{"formula": "reactant complex of the gas-phase ligand exchange NiH(tmeda)Cl + BH3 → NiH2(tmeda) + BH2Cl", "case": "triplet; tmeda: tetramethylethylenediamine", "xc": "PW6B95-D3(BJ)//ωB97X-D3(BJ) (ωB97X-V for some structures)", "remark": "not checked against measurements; a ground state's spin is unsure", "ΔH(298 K) relative to separated reactants [kJ/mol]": -195.0}
{"formula": "intermediate of the gas-phase ligand exchange Cu(dmap)2 + SiH2Cl2 → CuH(dmap) + SiHCl2OCH(CH2N(CH3)2)(CH3)", "case": "doublet, with both the old and the new bonds; dmap: 1-dimethylamino-2-propoxide", "xc": "ωB97M-V//ωB97X-D3(BJ)", "remark": "not checked against measurements", "ΔH(298 K) relative to separated reactants [kJ/mol]": -49.9}
{"formula": "Nb(CH3O)4(HCHO)···OH product complex formed by gas-phase abstraction from Nb(CH3O)5 by atomic oxygen", "case": "total spin 1", "xc": "PW6B95-D3(BJ)//ωB97X-D3(BJ)", "remark": "not checked against measurements", "ΔH(298 K) relative to separated reactants [kJ/mol]": -148.9}
{"formula": "reactant complex of the gas-phase ligand exchange MoO2(acac)2 + Al(CH3)2Cl → MoO2(acac)Cl + Al(acac)(CH3)2", "case": "singlet; acac: acetylacetonate", "xc": "PW6B95-D3(BJ)//ωB97X-D3(BJ) (ωB97X-V for some structures)", "remark": "not checked against measurements", "ΔH(298 K) relative to separated reactants [kJ/mol]": -131.9}
{"formula": "gas-phase adduct of Sn(CH3)2(OH)2 with H2O preceding protonolysis to Sn(CH3)(OH)3 and CH4", "case": "singlet state", "xc": "PW6B95-D3(BJ)//ωB97X-D3(BJ)", "remark": "not checked against measurements", "ΔH(298 K) relative to separated reactants [kJ/mol]": -31.4}
{"formula": "the reactant complex of the gas-phase protolysis Hf(OH)Cl3 + H2O → Hf(OH)2Cl2 + HCl", "case": "singlet", "xc": "r2SCAN-D4//ωB97X-D3(BJ)", "remark": "not checked against measurements", "ΔH(298 K) relative to separated reactants [kJ/mol]": -65.4}
{"formula": "the reactant complex of the gas-phase addition MoO2(acac)2 + N2H4 → MoO(NH2NH)(acac)2(OH)", "case": "singlet; acac: acetylacetonate", "xc": "r2SCAN-D4//ωB97X-D3(BJ)", "remark": "not checked against measurements", "ΔH(298 K) relative to separated reactants [kJ/mol]": -34.6}
{"formula": "the product complex of the gas-phase protolysis Ni(EtCp)2 + HCl → Ni(EtCp)Cl + EtCpH", "case": "triplet; EtCpH: 1-ethylcyclopentadiene", "xc": "PW6B95-D3(BJ)//ωB97X-D3(BJ)", "remark": "not checked against measurements", "ΔH(298 K) relative to separated reactants [kJ/mol]": -29.0}
{"formula": "the reactant complex of the gas-phase insertion WBr5 + SiHCl → W(SiHBrCl)Br4", "case": "doublet", "xc": "ωB97M-V//ωB97X-D3(BJ)", "remark": "not checked against measurements; strong spin-orbit coupling is left out", "ΔH(298 K) relative to separated reactants [kJ/mol]": -117.3}
{"formula": "intermediate of the gas-phase silylation Pt(CH3)2(cod) + Si2Cl6 → Pt(SiCl3)(CH3)(cod) + SiCl3CH3", "case": "singlet, whose only reacting bonds are the old Pt-C and the new Pt-Si; cod: 1,5-cyclooctadiene", "xc": "ωB97M-V//ωB97X-D3(BJ)", "remark": "not checked against measurements", "ΔH(298 K) relative to separated reactants [kJ/mol]": -85.5}
{"formula": "gas-phase adduct of NiClF with HF preceding protonolysis to NiF2 and HCl", "case": "total spin 1", "xc": "r2SCAN-D4//ωB97X-D3(BJ)", "remark": "not checked against measurements", "ΔH(298 K) relative to separated reactants [kJ/mol]": -56.4}
{"formula": "the reactant complex of the gas-phase protolysis Ti(CH3O)Cl3 + CH3OH → Ti(CH3O)2Cl2 + HCl", "case": "singlet", "xc": "PW6B95-D3(BJ)//ωB97X-D3(BJ)", "remark": "not checked against measurements", "ΔH(298 K) relative to separated reactants [kJ/mol]": -49.4}
{"formula": "intermediate local minimum on the potential energy surface of the gas-phase protolysis IrCl3 + N2H4 → Ir(NH2NH)Cl2 + HCl", "case": "triplet, whose only reacting bonds are the old H-N and the new Ir-N", "xc": "r2SCAN-D4//ωB97X-D3(BJ)", "remark": "not checked against measurements; strong spin-orbit coupling is left out", "ΔH(298 K) relative to separated reactants [kJ/mol]": -78.0}
{"formula": "product-side complex on the gas-phase ligand-exchange pathway from Nb(CH3)3F2 + Al(CH3)3 to Nb(CH3)4F + Al(CH3)2F", "case": "singlet state", "xc": "PW6B95-D3(BJ)//ωB97X-D3(BJ)", "remark": "not checked against measurements", "ΔH(298 K) relative to separated reactants [kJ/mol]": -82.7}
{"formula": "pre-reaction complex of the gas-phase ligand exchange IrCl3 + SiH(CH3)3 → IrHCl2 + SiCl(CH3)3", "case": "total spin 1", "xc": "r2SCAN-D4//ωB97X-D3(BJ)", "remark": "not checked against measurements; strong spin-orbit coupling is left out", "ΔH(298 K) relative to separated reactants [kJ/mol]": -148.5}
{"formula": "product-side complex on the gas-phase ligand-exchange pathway from AlH(CH3)2 + TiCl4 to AlH(CH3)Cl + Ti(CH3)Cl3", "case": "singlet state", "xc": "r2SCAN-D4//ωB97X-D3(BJ)", "remark": "not checked against measurements", "ΔH(298 K) relative to separated reactants [kJ/mol]": -75.8}
{"formula": "intermediate in the gas-phase oxidative addition of HBr to Ni(CO)3 to give NiHBr(CO)3", "case": "in the singlet state, with the new bonds and those yet to be cleaved", "xc": "PBE0-D3(BJ)//ωB97X-D3(BJ)", "remark": "not checked against measurements", "ΔH(298 K) relative to separated reactants [kJ/mol]": -12.7}
{"formula": "intermediate complex on the reactant side of the transition state for the gas-phase insertion Al(CH3)2Cl + SiHCl → Al(SiHCl2)(CH3)2", "case": "singlet state", "xc": "PBE0-D3(BJ)//ωB97X-D3(BJ)", "remark": "not checked against measurements", "ΔH(298 K) relative to separated reactants [kJ/mol]": -114.2}
{"formula": "reactant complex of the gas-phase reaction Mo(cyclo[CH2CHCHCHCHCHCH])(CO)2 + Si(OH)(NH2)3 → MoH(cyclo[CH2CHCHCHCHCHCH])(OSi(NH2)3)(CO)2", "case": "singlet; second reactant: a molecular model of a silanol on nitride; surface modeled: silicon nitride", "xc": "ωB97M-V//ωB97X-D3(BJ)", "remark": "not checked against measurements", "ΔH(298 K) relative to separated reactants [kJ/mol]": -130.0}
{"formula": "entrance-channel complex of the gas-phase abstraction Ta(N(CH3)2)5 + OH ⟶ Ta(CH3NCH2)(N(CH3)2)4 + H2O", "case": "doublet state", "xc": "r2SCAN-D4//ωB97X-D3(BJ)", "remark": "not checked against measurements", "ΔH(298 K) relative to separated reactants [kJ/mol]": -240.2}
{"formula": "pre-reaction complex of the gas-phase ligand exchange MoH2Cl2 + SiH4 → MoH3Cl + SiH3Cl", "case": "total spin 1", "xc": "ωB97M-V//ωB97X-D3(BJ)", "remark": "not checked against measurements", "ΔH(298 K) relative to separated reactants [kJ/mol]": -24.9}
{"formula": "the reactant complex of the gas-phase ligand exchange Sc(N(CH3)2)3 + Si2H6 → ScH(N(CH3)2)2 + CH3N(CH3)SiH2SiH3", "case": "singlet", "xc": "PBE0-D3(BJ)//ωB97X-D3(BJ)", "remark": "not checked against measurements", "ΔH(298 K) relative to separated reactants [kJ/mol]": -39.7}
{"formula": "product adduct of the vapor-phase abstraction step TaI5 + GeH3 → TaI4 + GeH3I", "case": "doublet state", "xc": "r2SCAN-D4//ωB97X-D3(BJ)", "remark": "not checked against measurements; strong spin-orbit coupling is left out", "ΔH(298 K) relative to separated reactants [kJ/mol]": -99.4}